Calculated properties

the gas-phase reaction TiCp(NMe2)3 + HF → TiF(NMe2)3 + CpH was studied in transition-state theory on PBE0-D3(BJ) (remark: not checked against measurements; the barrier from the reactants' complex may be much higher), where its log10 k<sub>eff</sub> (s⁻¹) per molecule at 100 Pa co-reactant pressure and 200 °C equals -2.0, its log10 k<sub>eff</sub> (s⁻¹) per molecule at 100 Pa co-reactant pressure and 300 °C equals -1.2 and its log10 k<sub>eff</sub> (s⁻¹) per molecule at 100 Pa co-reactant pressure and 400 °C equals -0.7.
an Au atom inserted into amorphous Ta<sub>36</sub>Si<sub>14</sub>N<sub>50</sub> (atom relaxed after insertion at the largest voids, unweighted mean over sites) was studied in RPBE on r²SCAN geometries (remark: not checked against measurements; a learned potential made the glass; the glass settled further at some sites), where its formation energy with μ_Au = E(bulk Au) equals 1.42 eV.
Within PBE0-D3(BJ)//ωB97X-D3(BJ), the entrance complex for the MoO<sub>2</sub>I + CH<sub>3</sub>I abstraction channel of the gas-phase MoO<sub>2</sub>I<sub>2</sub> + CH<sub>3</sub> reaction (doublet state) (remark: not checked against measurements) is found to have a H<sub>rel</sub> (298 K, separated reactants as zero) of 3.1 kJ/mol.
a 4-atom rhodium cluster supported on monolayer SnS<sub>2</sub> in the 1T phase (before reaction with the surface) was studied in rev-vdW-DF2 (remark: the same calculation in r2SCAN+rVV10 missed its lab check; rests on an intact structure that is metastable against reacting with the surface; the flat form isn't level), where its energy of the heaped or upright form less the flat-lying form equals 1.52 eV.
Within r2SCAN, Cu at the Rh/TiN coincidence phase boundary with (111) planes facing each other and Ti-terminated TiN (1 solute per 1.00 nm², 16:13 surface unit cell match, twist angle 13.9°, TiN strain -0.4% and -0.4%) (remark: not checked against measurements; an idealized interface, with no sites tried inside the TiN; the conductor would break within itself first) is found to have a solute free-surface segregation energy, Rh fracture surface vs bulk Rh substitutional site (negative if favourable) of -0.39 eV.
Within PBEsol, a (111) superlattice of perovskite SrTiO3 and BaTiO3 (1 and 3 cation planes in turn, stress-free, space group R3m, pseudocubic axes a ≤ b ≤ c) (remark: not checked against measurements) is found to have a unit-cell edge length a of 3.965 Å, a b-axis length of 3.965 Å, a cell length c of 3.966 Å, a cell volume per formula unit of 62.36 Å3, a mean bridging-anion bond angle between neighbouring octahedra of 173.1 degrees and a largest departure of a unit-cell angle from 90° of 0.1 degrees.
Within r2SCAN, a defect pair of B on the Ga site and the N self-interstitial in gallium mononitride (energetically preferred configuration in each charge state) (remark: not checked against measurements) is found to have a minimum principal component of the elastic dipole tensor, charge state +1, Fermi level at the valence band maximum (positive for expansion) of -6.4 eV, a middle of the three eigenvalues of the elastic dipole P, charge state q = +1, Fermi level pinned at the VBM, P > 0 for expansion of -3.5 eV and a largest principal elastic dipole component, q = +1, Fermi level referenced to and set at the VBM (positive sign for lattice dilation) of 10.1 eV.
the Σ57 (445)[1-10] symmetric tilt grain boundary in bcc Mo was studied in r2SCAN, where its minimum Mo-Mo distance equals 2.39 Å.
CCH2CH2CCCHCHC adsorbed on Ir(111) was studied in rev-vdW-DF2, where its net Bader charge of the adsorbate equals -0.73 e, its Δφ on adsorption at 1.03 nm² per adsorbate equals -1.23 eV and its highest harmonic wavenumber of the adsorbate equals 3092 cm-1.
Ge-H scission by HF (aq., Ge(SiH<sub>3</sub>)<sub>2</sub>F-H cluster for SiGe) (extra explicit waters: 3, etchant: 1 M, mechanism: associative) was studied in LC-ωPBE-D3(BJ)/SMD//B3LYP-D4 (remark: this method missed its lab check; in ωB97M-V/SMD it lies below a neighboring minimum, so is no barrier from that side), where its G(TS1) − G(separated reactants) for Ge–F bond formation with H transfer at 25 °C equals 34.8 kJ/mol.
Within HSE06 on r²SCAN+rVV10 geometries, vacancy-compensated Mg-doped Pca2₁ HfO<sub>2</sub>, Mg on 3.12% of cation sites and vacancies on 1.56% of O sites ((111) epitaxial film, +2% biaxial strain, alloy modeled by one Hf<sub>31</sub>MgO<sub>63</sub> SQS, polarization reversal of 32 formula units along the lowest path found without constraints) (remark: not checked against measurements; the path passes a structure below both polar states) is found to have a ferroelectric switching energy barrier of 33.5 meV per formula unit.
Within HISS, an O vacancy near the interface of monoclinic HfO<sub>2</sub>(001) on amorphous SiO<sub>2</sub> (0.5 Å into the monoclinic HfO2 from interface 2, at a site bonded to 2 Hf + 1 Si) (remark: one site in one model; includes a wider rearrangement of the stack; the same calculation in HSE06 missed its lab check) is found to have a thermodynamic transition level ε(+2/+1) referenced to the valence band maximum of monoclinic HfO<sub>2</sub> of 3.78 eV and a thermodynamic transition level ε(+1/0) referenced to the valence band maximum of monoclinic HfO<sub>2</sub> of 3.98 eV.